Calculated properties

1. MoP (molybdenum monophosphide) in P-6m2, hexagonal, Au diffusion via vacancies, replacing phosphorus, with a phosphorus-site vacancy as its partner: PBEsol on r2SCAN geometries (remark: not checked against measurements) binding energy of the solute–vacancy pair (positive values mean binding) 0.06 eV
2. RhAl (rhodium aluminide) in Pm-3m, cubic, vanadium diffusion via vacancies, replacing aluminum, with an aluminum-site vacancy as its partner: DFT-r2SCAN (remark: not checked against measurements) binding energy of the solute–vacancy pair (positive values mean binding) 0.00 eV